Q: What does HSE06 hybrid DFT give for CsNaCu2Se2 (P-3m1)?
A: The computed least direct gap is 1.28 eV.

Q: What does r2SCAN+U give for MnZrF6 (P42/m)?
A: The computed least direct gap is 4.96 eV.